| compound | space group | experiment | method | net magnetic moment [μB per atom] |
|---|---|---|---|---|
| MgMn₅Ti(PO₄)₆ | P1 | - | r²SCAN+U | 0.1 |
| Na2AgF6 | P21/c | - | DFT (r2SCAN) | 0.0 |
| CoRu₄Ga₅ | P4/mmm | - | DFT (r2SCAN) | 0.0 |
| Co2CrAl | Fm-3m | saturation moment per atom = 0.388 μB (at 4.2 or 5 K) | DFT (r2SCAN) | 0.8 |